* an O vacancy near the interface of orthorhombic HfO2(100) on amorphous SiO2, 3.0 Å into the orthorhombic HfO2 from interface 2, at a site bonded to 4 Hf: DFT-r2SCAN (remark: one site in one model; shallow levels aren't counted; the defect moves or rebonds away from this site; a nearby site is lower; a lower state of another sort isn't counted) stable charge with the Fermi level at the VBM of orthorhombic HfO2 2 e, stable charge with the Fermi level at the CBM of orthorhombic HfO2 -2 e